* Al5GaAs3Sb3 (Cm, No. 8), neutral Ga-on-Al antisite (Ga_Al) (site 2 of 5), supercell size: 24 atoms, reference: pure elements: GGA-PBEsol (remark: doubtful: it relaxed to a cell whose proportions differ from the given one's by over 8%) energy of formation -0.04 eV
* BiRu2O6 (P-31m, No. 162), neutral O vacancy (V_O), supercell size: 27 atoms, reference: pure elements: r²SCAN energy of formation 2.74 eV
* Ba2La2CoTe2O12 (R-3), neutral F interstitial, 38-atom cell, from the pure elements: r2SCAN+rVV10 (remark: doubtful: it includes the strain energy of another functional's geometry) energy of formation -0.02 eV
* LaKGeSe4 (P2_1, No. 4), neutral K self-interstitial (K_i), supercell size: 28 atoms, reference: pure elements: HSE06 (remark: doubtful: it includes the strain energy of another functional's geometry) energy of formation 0.16 eV
* Hf2ZrSn2S10 (Cm), neutral Zr-on-Sn antisite (site 2 of 2), 30-atom cell, from the pure elements: HSE06+D3(BJ) (remark: doubtful: it includes the strain energy of another functional's geometry) energy of formation -3.84 eV
* SnAl2Sr3O9 (P-3m1, No. 164), neutral O self-interstitial (O_i), supercell size: 45 atoms, reference: pure elements: HSE06 (remark: doubtful: it includes the strain energy of another functional's geometry) energy of formation 1.59 eV
* La3Y2Sn3 (P63/mcm), neutral La vacancy, 32-atom cell, from the pure elements: PET-OMAD-S (machine-learned potential) energy of formation 1.84 eV
* GaMg2Ba2 (C2/c, No. 15), neutral Ga self-interstitial (Ga_i), supercell size: 40 atoms, reference: pure elements: rMS-RPBEl (remark: doubtful: it includes the strain energy of another functional's geometry) energy of formation 0.20 eV